Calculated properties

## Mo(110) slab with a p(2×1) array of O adatoms in threefold-coordinated hollows (½ monolayer), surface Mo atom (bonded to O and 10 Mo, and to N of the adsorbate; 1.0 Å below the adsorbate-free surface's top heavy atom; one of 2 alike) beside intact adsorbed ZrCp(NMe2)3, coverage 0.89 per nm²
r2SCAN ΔSCF on r2SCAN+rVV10 geometries results
remark: its lab check passed, but had no case like this; at best metastable, as a reacted form is lower
binding energy Eb of the molybdenum 3d5/2 level with respect to the Fermi energy after calibration to one experimental line: 228.01 eV
ΔEB(Mo 3d5/2) relative to the substrate line: 0.11 eV
ΔBE_initial(Mo 3d5/2) vs. substrate peak: 0.29 eV
core-hole screening contribution to the Mo 3d5/2 BE shift relative to the substrate signal: -0.18 eV